compound  case  theory  remark  core-level Co 2p3/2 binding energy (from the Fermi level, calibrated to one measured line) [eV]
bare Co(0001) slab  surface Co atom (bonded to 9 Co, and to O of the adsorbate; 0.2 Å above the adsorbate-free surface's top heavy atom) beside intact adsorbed MeSO3H, areal coverage of 1.19 per square nanometer  RPBE ΔSCF on r2SCAN+rVV10 geometries  its lab check passed, but had no case like this; its calibration, in a metal, may not carry over; at best metastable, as a reacted form is lower; about the mean of a spin-split line  778.13
bare CoSi2(111), ending in a Si-Co-Si trilayer  surface Co atom (bonded to 7 Si, and to Cl of the adsorbate; 0.5 Å below the adsorbate-free surface's top heavy atom; one of 2 alike) beside intact adsorbed MoCl5, coverage 0.91 per nm²  PBEsol ΔSCF on r2SCAN+rVV10 geometries  its lab check passed, but had no case like this; its calibration, in a metal, may not carry over; at best metastable, as a reacted form is lower  778.33